Simulation summary

[PW6B95-D3(BJ)//ωB97X-D3(BJ)] reactant adduct in the vapor-phase protolysis step CuCl + HI → CuI + HCl, total electron spin 0 (remark: not checked against measurements): H − H(separated reactants) at 298 K = -91.9 kJ/mol